MgCd4O5 in I-4, no. 82 / PET-OMAD-S+D3(BJ) (machine-learned potential) / minimum optical phonon frequency ω_min at the Γ point (imaginary modes negative): 73.47 cm-1 / direction-averaged lattice contribution to the thermal conductivity at 300 K: 4.519 W m-1 K-1 / in-plane (⊥ c) lattice thermal conductivity at 300 K: 4.597 W m-1 K-1 / κL along the c axis at 300 K: 4.362 W m-1 K-1 / mean κ_lat of the monoisotopic crystal at T = 300 K: 4.590 W m-1 K-1
GeSbS3 in R3m, no. 160 / rVV10 / minimum optical phonon frequency ω_min at the Γ point (imaginary modes negative): 42.17 cm-1
Ca2Rh3As in R-3m, no. 166 / HSE12s / minimum optical phonon frequency ω_min at the Γ point (imaginary modes negative): 97.13 cm-1
TiRh5 in Cmmm, -2% uniaxial strain along [001] / PET-MAD-S 1.6 (machine-learned potential) / minimum optical phonon frequency ω_min at the Γ point (imaginary modes negative): 121.5 cm-1
Ti2P2TeSe in Imm2, no. 44 / r2SCAN meta-GGA / minimum optical phonon frequency ω_min at the Γ point (imaginary modes negative): 127.1 cm-1
CaCuPtSi2 in I-4m2, no. 119, (001)-plane biaxial strain: +2.4%, cell clamped out of plane / DFT (PBEsol) / minimum optical phonon frequency ω_min at the Γ point (imaginary modes negative): 75.83 cm-1
BaAu2GaGe in I-4m2, no. 119 / DFT (PBEsol) / minimum optical phonon frequency ω_min at the Γ point (imaginary modes negative): 57.22 cm-1 / phonon-induced electrical resistivity parallel to the basal plane at 300 K: 19.12 μΩ cm / phonon-induced electrical resistivity in the c direction at 300 K: 63.77 μΩ cm / electron-phonon coupling parameter: 0.558 / 300 K electron mean free path: 6.360 nm
Al7P3As2Sb2 in R3m / r2SCAN meta-GGA / minimum optical phonon frequency ω_min at the Γ point (imaginary modes negative): 39.57 cm-1 / direction-averaged lattice contribution to the thermal conductivity at 300 K: 28.15 W m-1 K-1 / in-plane (⊥ c) lattice thermal conductivity at 300 K: 34.71 W m-1 K-1 / mean κ_lat of the monoisotopic crystal at T = 300 K: 28.36 W m-1 K-1
MgCdZnO3 in P3m1, no. 156 / DFT (PBEsol) / minimum optical phonon frequency ω_min at the Γ point (imaginary modes negative): 46.57 cm-1 / direction-averaged lattice contribution to the thermal conductivity at 300 K: 15.15 W m-1 K-1 / in-plane (⊥ c) lattice thermal conductivity at 300 K: 18.91 W m-1 K-1 / κL along the c axis at 300 K: 7.620 W m-1 K-1 / mean κ_lat of the monoisotopic crystal at T = 300 K: 16.08 W m-1 K-1
SbFeO3 in Pm, no. 6 / DFT (PBEsol) (remark: not the ground state) / minimum optical phonon frequency ω_min at the Γ point (imaginary modes negative): -72.51 cm-1
Mg2La3Zn in Cmmm, no. 65 / DFT (PBEsol) / minimum optical phonon frequency ω_min at the Γ point (imaginary modes negative): 24.95 cm-1 / electron-phonon coupling parameter: 0.666 / 300 K electron mean free path: 2.420 nm
AgTlGeBr6 in P312, no. 149 / SevenNet-l3i5 (machine-learned potential) / minimum optical phonon frequency ω_min at the Γ point (imaginary modes negative): 15.59 cm-1
Li2SnO3 in Cmmm, no. 65, -1.2% uniaxial strain parallel to [100] / HSE06 hybrid DFT / minimum optical phonon frequency ω_min at the Γ point (imaginary modes negative): 229.1 cm-1
InGaPSb in P21/m, no. 11 / PET-OMat-S (machine-learned potential) / minimum optical phonon frequency ω_min at the Γ point (imaginary modes negative): 24.76 cm-1
fergusonite LuNbO4, (001)-plane biaxial strain: +2%, cell clamped out of plane / PBEsol0+SOC / minimum optical phonon frequency ω_min at the Γ point (imaginary modes negative): 105.6 cm-1
GeGaSbSe in P3m1, no. 156 / SevenNet-0+D3(BJ) (machine-learned potential) / minimum optical phonon frequency ω_min at the Γ point (imaginary modes negative): 39.05 cm-1